HfZr3O8 (P1) was studied in HSE, where its calculated band gap equals 5.56 eV.
Within HSE, Mg(ClO<sub>4</sub>)<sub>2</sub> (P2<sub>1</sub>/c) is found to have a calculated band gap of 7.96 eV.